Simulation summary

* CaZnO2 [R-3m], R-3m order with 38% unlike pairs: DFT (PBEsol) calculated Eg 2.3 eV
* Ga2AlBP4 [#156]: HSE06@PBE calculated Eg 1.5 eV
* GeSSe, two-dimensional crystal, on the lattice of SnSSe: HSE06 hybrid DFT calculated Eg 0.9 eV
* Zr3Si3N8 [C2]: WC calculated Eg 1.5 eV
* SrCaTi2O6 [#63], +2% biaxial strain in the (001) plane, other dimensions held: PW91 calculated Eg 2.0 eV
* Mg2SnSiO6 [#8]: GW (G0W0 from PBE) calculated Eg 4.5 eV
* ZrSe2 (zirconium(IV) selenide) [#14]: GW (G0W0 from PBE) calculated Eg 0.9 eV [experiment: ZrSe2 (phase not stated): band gap 1.2 eV (single crystal, 298 K, indirect, E perpendicular to c, optical transmission)]
* Zn2GaAl3O8 [Cm]: HSE06@PBE calculated Eg 4.1 eV
* NaCaBO3 [#15]: r2SCAN meta-GGA calculated Eg 3.9 eV
* rock-salt CdTe [Fm-3m], -1.5% biaxial strain in the (001) plane: DFT (PBEsol) calculated Eg 0.0 eV [experiment: unstrained CdTe (F-43m): band gap 1.49 eV (300 K)]
* Mo3Se5S, sheet, +0.75% biaxial strain in its plane: GFN1-xTB (tight binding) calculated Eg 1.2 eV
* As2Se3 (diarsenic triselenide), two-dimensional crystal: HSE06 hybrid DFT calculated Eg 2.1 eV
* Y2O2Se (yttrium oxyselenide) [#164]: HSE06@PBE calculated Eg 3.2 eV
* ZrCl4 (zirconium chloride) [#13], -2.4% biaxial strain in the (010) plane: DFT-LDA calculated Eg 3.4 eV
* ScB5P6 [P-62m], at 2 GPa: PBE+D3(BJ) calculated Eg 0.0 eV
* L12 Pd3Fe: optB88-vdW calculated Eg 0.0 eV [experiment: band gap 0 eV (a metal, no gap)]
* Ba2HgZnO4 [#3]: HSE06@PBE calculated Eg 2.9 eV
* SnSi5C6 [#5], +1.6% biaxial strain in the (100) plane: GLLB-SC calculated Eg 2.6 eV
* Ta3Ti2C5 [#12], +1.5% uniaxial strain along [010]: SCAN calculated Eg 0.0 eV
* Zn5S4Se [#44]: HSE06@PBE calculated Eg 2.9 eV
* Ta2NbPO10 [#25]: PBE0 calculated Eg 2.8 eV
* VSeTe [P-6m2]: PBE+D3(BJ) calculated Eg 0.0 eV
* NaBaCeAsO6 [#216], -4.5% biaxial strain in the (001) plane, other dimensions held: DFT (PBEsol) calculated Eg 2.3 eV
* CsAu3AsCl [#156], on the lattice of CsAu3PCl: GW (G0W0 from PBE) calculated Eg 0.9 eV